Calculated properties

compound  symmetry  method  result
Ba2Mg3AgSn4  P-4m2  r2SCAN meta-GGA  average Bader charge of Ba 1.23 e; average Bader charge of Mg 1.42 e; average Bader charge of Ag -0.48 e; average Bader charge of Sn -1.56 e
Ti2Ni2Pt2ZnAl  P-4m2  r2SCAN meta-GGA  average Bader charge of Ti 1.54 e; average Bader charge of Ni -0.56 e; average Bader charge of Pt -2.07 e; average Bader charge of Zn 0.29 e; average Bader charge of Al 1.88 e